{"compound": "Ag2ScAlO4", "space_group": "R-3m, #166", "method": "SevenNet-l3i5 (machine-learned potential)", "Hill shear modulus [GPa]": 40.40, "Hill Young's modulus EH [GPa]": 110.2, "C11 [GPa]": 204.2, "C12 [GPa]": 85.42, "C13 [GPa]": 74.85, "C33 [GPa]": 378.4}